Computed values

Sn9Si (I-4, #82) by DFT-PBEsol → transverse acoustic velocity vT in polycrystalline form 2.105 km s⁻¹, elastic Debye temperature θD 217.2 K
IrY2Si (Amm2, #38) by DFT-PBEsol → transverse acoustic velocity vT in polycrystalline form 2.069 km s⁻¹, elastic Debye temperature θD 250.0 K
Ga4LuY3 (Cm, #8) by DFT-PBEsol → transverse acoustic velocity vT in polycrystalline form 2.653 km s⁻¹, elastic Debye temperature θD 309.3 K
Au3CuV2Nb4 (Amm2, #38) by PET-OMAD-S (machine-learned potential) → transverse acoustic velocity vT in polycrystalline form 2.024 km s⁻¹, elastic Debye temperature θD 270.5 K
MoCo2NiAl2 (I4mm) by SevenNet-l3i5 (machine-learned potential) → transverse acoustic velocity vT in polycrystalline form 3.089 km s⁻¹, elastic Debye temperature θD 446.5 K
Mg2LiNS (P4/mmm, #123) by DFT-PBEsol → transverse acoustic velocity vT in polycrystalline form 5.228 km s⁻¹, elastic Debye temperature θD 723.6 K
Sn4Sr2Te5S (C2/m, #12) by DFT-PBEsol → transverse acoustic velocity vT in polycrystalline form 1.927 km s⁻¹, elastic Debye temperature θD 202.4 K
Cd2HgSTe2 (Cm, #8) by DFT-r2SCAN → transverse acoustic velocity vT in polycrystalline form 1.548 km s⁻¹, elastic Debye temperature θD 163.6 K
TlPt3 (Pm-3m, #221) by HISS → transverse acoustic velocity vT in polycrystalline form 1.624 km s⁻¹, elastic Debye temperature θD 215.0 K
IrPtAl2 (Cmmm) by DFT-HSE06 → transverse acoustic velocity vT in polycrystalline form 2.838 km s⁻¹, elastic Debye temperature θD 392.9 K
Ca4Sn2Se7S (Pm) by DFT-PBEsol → transverse acoustic velocity vT in polycrystalline form 2.350 km s⁻¹, elastic Debye temperature θD 266.4 K
IrCu3Y4 (Im-3m, #229) by PET-OMAD-S (machine-learned potential) → transverse acoustic velocity vT in polycrystalline form 2.241 km s⁻¹, elastic Debye temperature θD 275.8 K